First-principles data

crystal  symmetry  case  theory  remark  volume per atom [Å^3/atom]
Bi3Ca8PO2  Amm2  -  HSE06  -  26
HfFe4Al8 intermetallic  I4/mmm  at 5 GPa  HSE06  doubtful  14
Pd4Cu5 intermetallic  Immm  -  r2SCAN  -  13
Al2In3P3Sb2  Imm2  +0.5% uniaxial strain along [100]  MACE-MPA-0 (machine-learned potential)  -  28
niobium ruthenium oxide NbRu3O8  C2/m  at 10 GPa  r2SCAN  -  10
Sc4SeTe2  R-3m  +1% biaxial strain in the (11-20) plane  PBEsol  -  24
TaNb2Mo3 intermetallic  P4/mmm  -  PET-OMat-S (machine-learned potential)  -  17
Re3Fe intermetallic  P6_3/mmc  -  PBEsol  -  13